Computed values

r2SCAN+D3(BJ) gives Al4GaInSe6 in Cm (shear strain of +1.12% between the [010] and [001] directions) a strain energy Es of 0.075 meV/atom and a τ of 0.084 GPa.
PBEsol gives Y2Ru2O7 in Fd-3m (-1.5% uniaxial strain along [001], other dimensions held) (remark: doubtful) a strain energy Es of 2.875 meV/atom and a uniaxial stress (tension positive) of -5.059 GPa.
CHGNet 0.3.0 (machine-learned potential) gives diyttrium trisulfide in Fddd (biaxial ε∥ = -1%, (001) plane) a strain energy Es of 0.814 meV/atom and a ⟨σ∥⟩ (tension positive) of -0.505 GPa.
PET-OMat-S (machine-learned potential) gives CuRu4 in Immm (biaxial ε∥ = +1.2%, (001) plane) a strain energy Es of 5.776 meV/atom and a ⟨σ∥⟩ (tension positive) of 5.533 GPa.
PET-OMat-S (machine-learned potential) predicts that CuNiLaNaAs2 in P-6m2 (biaxial ε∥ = +0.8%, (0001) plane) has a strain energy Es of 1.417 meV/atom and a ⟨σ∥⟩ (tension positive) of 1.353 GPa.
rVV10 gives chlorothiazide form I (C7H6ClN3O4S2) (biaxial ε∥ = +0.5%, (001) plane) a strain energy Es of -0.002 meV/atom and a ⟨σ∥⟩ (tension positive) of 0.155 GPa.
PBEsol predicts that Ga3Mn2 in P-3m1 (biaxial ε∥ = -1.2%, (0001) plane) has a strain energy Es of 4.302 meV/atom and a ⟨σ∥⟩ (tension positive) of -4.079 GPa.
PET-MAD-S 1.6 (machine-learned potential) predicts that HgRb2Cs2Sb2 in R-3m (biaxial ε∥ = -1%, (0001) plane) has a strain energy Es of 0.451 meV/atom and a ⟨σ∥⟩ (tension positive) of -0.128 GPa.